crystal & space group & functional & average distance d$_{avg}$ from Ba to the 9 nearest atoms [angstrom] & average distance d$_{avg}$ from Sr to the 9 nearest atoms [angstrom] \\
\hline
BaSrInGaO$_{5}$ & Cm, monoclinic & PBEsol & 2.854 & 2.818 \\